formula & case & theory & remark & energy relative to the mean of the two neighbouring charge states (positive if this form is never stable) [eV] \\
\hline
low-density a-InGaZnO$_4$ (ρ = 4.75 g/cm³) & O vacancy with one H 3.6 Å away (charge 0; as H on metal; the missing O was bonded to 1 In, 2 Ga and 1 Zn; the metals nearest to the vacant site are Ga at 1.8 Å, Zn at 2.7 Å, Ga at 3.0 Å, Ga at 3.4 Å and Ga at 3.7 Å) & HSE06 & not checked against measurements; a learned potential made the glass & 1.44 \\